Computed values

Q: What does r²SCAN on r²SCAN+rVV10 geometries give for the reaction Si-CH3 + HBr → Si-Br + CH4 of one molecule with one Si-CH3 bond in amorphous SiCN:H dielectric whose H atomic fraction is 39% (represented by Si$_{36}$N$_{22}$C$_{28}$H$_{54}$) (at one 1.87 Å bond picked for a low transition state, with the attacked Si bonded to 1 N and 3 C, and the leaving C to 3 H and 1 Si at angles of 111°, 111° and 112° to the bond) (remark: not checked against measurements; the glass is a bond-switching model)?
A: The ΔE(free molecule + empty glass → pre-reaction complex) is 0.05 eV.

Q: What does rev-vdW-DF2 on r²SCAN+rVV10 geometries give for the reaction Si-H + HF → Si-F + H2 of one molecule with one Si-H bond in amorphous SiN:H containing 20 at.% hydrogen (modeled as Si$_{44}$N$_{62}$H$_{26}$) (at one 1.49 Å bond picked for a low product, with the attacked Si bonded to 1 H and 3 N, and the leaving H to 1 Si) (remark: not checked against measurements; the glass is a bond-switching model)?
A: The ΔE(free molecule + empty glass → pre-reaction complex) is -0.07 eV.

Task: estimate the r²SCAN on r²SCAN+rVV10 geometries result for the reaction Si-O + H2S → Si-SH + H-O of one molecule with one Si-O bond in SiO$_{2}$ (amorphous) (at one 1.64 Å bond picked for a low product, with the attacked Si bonded to 4 O, and the leaving O to 2 Si at an angle of 128° to the bond) (remark: not checked against measurements; a learned potential made the glass).
Answer: ΔE(free molecule + empty glass → pre-reaction complex) -0.07 eV

Task: estimate the rev-vdW-DF2 on r²SCAN+rVV10 geometries result for the reaction Zr-O + NH3 → Zr-NH2 + H-O of one molecule with one Zr-O bond in ZrO$_{2}$ (amorphous) (at one 2.02 Å bond picked as typical, with the attacked Zr bonded to 7 O, and the leaving O to 3 Zr at angles of 107° and 145° to the bond) (remark: not checked against measurements; a learned potential made the glass; other bonds change too; the search is unsure in glasses with a metal).
Answer: ΔE(free molecule + empty glass → pre-reaction complex) 2.04 eV

Task: estimate the rev-vdW-DF2 on r²SCAN+rVV10 geometries result for the reaction Si-O + H2 → Si-H + H-O of one molecule with one Si-O bond in amorphous SiOC (9 at.% C, no H, modeled as Si$_{42}$C$_{10}$O$_{64}$) (at one 1.63 Å bond picked as typical, with the attacked Si bonded to 4 O, and the leaving O to 2 Si at an angle of 134° to the bond) (remark: not checked against measurements; the glass is a bond-switching model).
Answer: ΔE(free molecule + empty glass → pre-reaction complex) 0.12 eV

Q: What does r²SCAN+rVV10 give for the reaction B-N + H2 → B-H + H-N of one molecule with one B-N bond in sp²-bonded a-BN (at one 1.44 Å bond picked as typical, with the attacked B bonded to 3 N, and the leaving N to 3 B at angles of 110° and 119° to the bond) (remark: not checked against measurements; the glass is a bond-switching model)?
A: The ΔE(free molecule + empty glass → pre-reaction complex) is -0.07 eV.

Q: What does r²SCAN+rVV10 give for the reaction Mg-O + H2O → Mg-OH + H-O of one molecule with one Mg-O bond in MgAl$_{2}$O$_{4}$ (amorphous) (at one 2.2 Å bond picked as typical, with the attacked Mg bonded to 5 O, and the leaving O to 2 Al and 2 Mg at angles of 90°, 95° and 106° to the bond) (remark: not checked against measurements; a learned potential made the glass; other bonds change too; the search is unsure in glasses with a metal)?
A: The ΔE(free molecule + empty glass → pre-reaction complex) is 0.84 eV.

Q: What does PBE0-D3(BJ) on r²SCAN+rVV10 geometries give for the reaction Si-O + H2 → Si-H + H-O of one molecule with one Si-O bond in amorphous porous organosilicate (SiCOH) with a 2:3 molar ratio of methyl groups to silicon (Si$_{27}$C$_{18}$O$_{45}$H$_{54}$ structural model) (at one 1.61 Å bond picked as typical, with the attacked Si bonded to 4 O, and the leaving O to 2 Si at an angle of 143° to the bond) (remark: not checked against measurements; the glass is a bond-switching model)?
A: The ΔE(free molecule + empty glass → pre-reaction complex) is -0.09 eV.

Q: What does r²SCAN+rVV10 give for the reaction Si-OH + HF → Si-F + H2O of one molecule with one Si-OH bond in amorphous SiO2 with one OH group to six Si (modelled as Si36O75H6) (at one 1.61 Å bond picked as typical, with the attacked Si bonded to 4 O, and the leaving O to 1 H and 1 Si at an angle of 127° to the bond) (remark: not checked against measurements; the glass is a bond-switching model)?
A: The ΔE(free molecule + empty glass → pre-reaction complex) is -0.55 eV.

Q: What does rev-vdW-DF2 on r²SCAN+rVV10 geometries give for the reaction Si-O + HCl → Si-Cl + H-O of one molecule with one Si-O bond in amorphous carbon-doped silicon oxide (SiCOH) with a methyl/Si molar ratio of unity (represented by Si$_{22}$C$_{22}$O$_{33}$H$_{66}$) (at one 1.64 Å bond picked for a low transition state, with the attacked Si bonded to O at 1.62, O at 1.64, O at 1.65 and C at 1.84 Å, and the leaving O to 2 Si at an angle of 127° to the bond) (remark: not checked against measurements; the glass is a bond-switching model)?
A: The ΔE(free molecule + empty glass → pre-reaction complex) is -0.49 eV.

Task: estimate the r²SCAN+rVV10 result for the reaction Si-N + H2S → Si-SH + H-N of one molecule with one Si-N bond in Si$_{3}$N$_{4}$ (amorphous) (at one 1.81 Å bond picked as typical, with the attacked Si bonded to 4 N, and the leaving N to 3 Si at angles of 114° and 125° to the bond) (remark: not checked against measurements; a learned potential made the glass; other bonds change too).
Answer: ΔE(free molecule + empty glass → pre-reaction complex) 3.85 eV

Q: What does r²SCAN on r²SCAN+rVV10 geometries give for the reaction Hf-O + H2 → Hf-H + H-O of one molecule with one Hf-O bond in HfO$_{2}$ (amorphous) (at one 2.17 Å bond picked as typical, with the attacked Hf bonded to 7 O, and the leaving O to 4 Hf at angles of 101°, 106° and 130° to the bond) (remark: not checked against measurements; a learned potential made the glass; the search is unsure in glasses with a metal)?
A: The ΔE(free molecule + empty glass → pre-reaction complex) is 0.51 eV.

Task: estimate the r²SCAN+rVV10 result for the reaction Si-N + HCl → Si-Cl + H-N of one molecule with one Si-N bond in amorphous SiOCN with 11% H (modelled as Si40O40N18C10H14) (at one 1.72 Å bond picked for a low transition state, with the attacked Si bonded to 1 O and 3 N, and the leaving N to 1 H and 2 Si at angles of 116° and 116° to the bond) (remark: not checked against measurements; the glass is a bond-switching model).
Answer: ΔE(free molecule + empty glass → pre-reaction complex) -0.56 eV

Q: What does PBE0-D3(BJ) on r²SCAN+rVV10 geometries give for the reaction Si-C + H2O → Si-OH + H-C of one molecule with one Si-C bond in hydrogenated amorphous silicon carbide (SiC:H) with 42% H (modelled as Si40C44H60) (at one 1.9 Å bond picked for a low transition state, with the attacked Si bonded to 4 C, and the leaving C to 4 Si at angles of 86°, 121° and 122° to the bond) (remark: not checked against measurements; the glass is a bond-switching model)?
A: The ΔE(free molecule + empty glass → pre-reaction complex) is -0.26 eV.

Q: What does r²SCAN on r²SCAN+rVV10 geometries give for the reaction P=O + H2O → P(OH)-OH of one molecule with one P=O bond in B- and P-doped silica glass with B:P:Si = 3:2:14 (simulated as Si$_{28}$B$_{6}$P$_{4}$O$_{75}$) (at one 1.45 Å bond picked as typical, with the attacked P bonded to O at 1.45, O at 1.56, O at 1.57 and O at 1.61 Å, and the double bond's O to 1 P) (remark: not checked against measurements; the glass is a bond-switching model)?
A: The ΔE(free molecule + empty glass → pre-reaction complex) is -0.50 eV.

Task: estimate the r²SCAN+rVV10 result for the reaction P-O + NH3 → P-NH2 + H-O of one molecule with one P-O bond in P-doped amorphous SiO2 (PSG) with eight Si atoms for every P atom (simulation cell Si$_{32}$P$_{4}$O$_{74}$) (at one 1.57 Å bond picked as typical, with the attacked P bonded to 4 O, and the leaving O to 1 P and 1 Si at an angle of 134° to the bond) (remark: not checked against measurements; the glass is a bond-switching model).
Answer: ΔE(free molecule + empty glass → pre-reaction complex) -0.45 eV